Computed values

1. hcp Cu (P63/mmc), neutral Cu vacancy, 36-atom cell: PBEsol mean outward shift of the defect site's first shell of neighbours -0.026 Å, largest shift of a host atom 0.026 Å
2. Pt3SSe5 (P3m1, no. 156), neutral Pt vacancy (site 3 of 3), calculated in a cell of 36 atoms: PBE+D3(BJ) mean outward shift of the defect site's first shell of neighbours 0.055 Å, largest shift of a host atom 0.179 Å